crystal & symmetry & functional & remark & result & experiment \\
\hline
TaWCN & P3m1 & PET-OMat-S (machine-learned potential) & - & elastic constant C44 227.5 GPa; Poisson's ratio (Hill average) 0.255; longitudinal speed of sound in a polycrystal 6.380 km/s; transverse speed of sound in a polycrystal 3.657 km/s; elastic Debye temperature 546.7 K & - \\
trigonal Al2C3N3Nb8 & No. 164 & MACE-MPA-0 (machine-learned potential) & - & elastic constant C44 115.0 GPa & - \\
tetragonal CoMnPb2Y2 & No. 115 & MACE-MPA-0 (machine-learned potential) & - & elastic constant C44 17.56 GPa & - \\
rhombohedral In & No. 166 & PET-OMAD-S (machine-learned potential) & doubtful: it relaxed to a cell whose proportions differ from the given one's by over 8% & elastic constant C44 5.08 GPa; Poisson's ratio (Hill average) 0.438; longitudinal speed of sound in a polycrystal 2.554 km/s; transverse speed of sound in a polycrystal 0.848 km/s; elastic Debye temperature 97.47 K & In (A6 (tetragonal), I4/mmm): transverse speed of sound = 710 m/s; In (I4/mmm): Poisson's ratio = 0.45 (cast), longitudinal speed of sound = 2.46 km/s (298 K), Debye temperature = 111.3 K (from elastic constants, limit at 0 K) \\